When a Si dangling bond (backed by three Si, a centre of the Pb family) with Al in place of the Si near the interface of SiO2/Si(001) (model 3) (distance from interface 1 into the Si: 0.9 Å) is calculated with r2SCAN (remark: one site in one model; shallow levels aren't counted), the charge state stable for all Fermi levels in the Si band gap is 0.00 e.